DFT results

With DFT-r2SCAN, we obtain for CeYCu2O2Te2 in P4mm, no. 99 a mean Bader basin volume (Ce) of 18.9 Å³, a mean Bader basin volume (Y) of 14.3 Å³, a mean Bader basin volume (Cu) of 14.4 Å³, a mean Bader basin volume (O) of 13.3 Å³ and a mean Bader basin volume (Te) of 33.0 Å³. Calculations on C26H16N4O4 in P-1, no. 2 with r2SCAN+rVV10 yield an energy above hull of 211 meV/atom, a cohesive energy of 5.51 eV/atom and a density of 1.62 g/cm³.